DFT results

compound	space group	method	result
FeNi$_2$Pt	P4/mmm, no. 123	DFT-r2SCAN	N(E$_F$) with SOC 0.55 per eV per atom; cohesive energy including spin-orbit coupling 4.96 eV atom⁻¹
MoIr$_2$Zn	P4/mmm, no. 123	DFT-r2SCAN	N(E$_F$) with SOC 0.50 per eV per atom
Sc$_2$Sn	P6$_3$/mmc, no. 194	DFT-r2SCAN	N(E$_F$) with SOC 0.44 per eV per atom
Zr$_5$CoBi$_3$	P6$_3$/mcm, no. 193	DFT-r2SCAN	N(E$_F$) with SOC 0.65 per eV per atom
W2CoRh	I4/mmm	DFT-r2SCAN	N(E$_F$) with SOC 0.52 per eV per atom; cohesive energy including spin-orbit coupling 6.22 eV atom⁻¹
SrAu2Zn2	I4/mmm	DFT-r2SCAN	N(E$_F$) with SOC 0.39 per eV per atom
CaAu$_{10}$In	Pmmm, no. 47	DFT-r2SCAN	N(E$_F$) with SOC 0.32 per eV per atom
PuMgNi2As2	P-3m1	DFT-r2SCAN	N(E$_F$) with SOC 0.80 per eV per atom
TaNbZn$_2$	P4/mmm, no. 123	DFT-r2SCAN	N(E$_F$) with SOC 0.42 per eV per atom; cohesive energy including spin-orbit coupling 4.28 eV atom⁻¹
Y$_4$Ir$_2$Ag	R$\bar{3}$m, no. 166	DFT-r2SCAN	N(E$_F$) with SOC 0.60 per eV per atom
Pd$_2$TeO$_6$	P4$_2$/mnm, no. 136	DFT-r2SCAN	N(E$_F$) with SOC 0.15 per eV per atom
Hf$_2$ZrIrAu$_2$Al$_3$	Amm2, no. 38	DFT-r2SCAN	N(E$_F$) with SOC 0.45 per eV per atom
VCuSn$_4$	P4/mcc, no. 124	DFT-r2SCAN	N(E$_F$) with SOC 0.52 per eV per atom
HfZr$_2$InN	P4/mmm, no. 123	DFT-r2SCAN	N(E$_F$) with SOC 0.69 per eV per atom
CaPtZn$_2$	Pnma, no. 62	DFT-r2SCAN	N(E$_F$) with SOC 0.43 per eV per atom; cohesive energy including spin-orbit coupling 3.21 eV atom⁻¹
Sr$_6$BiSe$_4$	Cmcm, no. 63	r²SCAN+rVV10	N(E$_F$) with SOC 0.04 per eV per atom
W$_7$Mo$_5$	Cmmm, no. 65	DFT-r2SCAN	N(E$_F$) with SOC 0.44 per eV per atom
Ca$_2$LaNiPt$_8$	R$\bar{3}$m, no. 166	DFT-r2SCAN	N(E$_F$) with SOC 0.63 per eV per atom; cohesive energy including spin-orbit coupling 5.31 eV atom⁻¹
V$_2$RuPt$_8$	C2/m, no. 12	DFT-r2SCAN	N(E$_F$) with SOC 0.89 per eV per atom; cohesive energy including spin-orbit coupling 5.47 eV atom⁻¹
TiTa$_2$Sn	Cmcm, no. 63	DFT-r2SCAN	N(E$_F$) with SOC 0.93 per eV per atom
PdPt$_2$Se$_6$	P$\bar{3}$1m, no. 162	r²SCAN+rVV10	N(E$_F$) with SOC 0.25 per eV per atom
Rb3Tl2PaO6	P-3m1	DFT-r2SCAN	N(E$_F$) with SOC 0.10 per eV per atom
Ta$_5$Ru$_4$Rh	P4/mmm, no. 123	DFT-r2SCAN	N(E$_F$) with SOC 0.77 per eV per atom; cohesive energy including spin-orbit coupling 7.10 eV atom⁻¹
NbPd$_{12}$Au$_3$	P4/mmm, no. 123	DFT-r2SCAN	N(E$_F$) with SOC 0.85 per eV per atom